Calculated properties

When one Kr atom in amorphous organosilicate dielectric (SiCOH) containing one -CH3 group per silicon atom (simulated as Si<sub>22</sub>C<sub>22</sub>O<sub>33</sub>H<sub>66</sub>) (static, min.-energy site, 1 cell, d(center–nearest atom) = 2.14 Å in pristine glass, min. contact d(Kr···H) = 2.91 Å) is calculated with r2SCAN+rVV10 (remark: the glass is a bond-switching model), the krypton partial charge from Bader analysis is 0.01 e, the maximum atomic displacement of the glass is 1.98 Å and the ΔE<sub>strain</sub> of the amorphous host is 0.05 eV.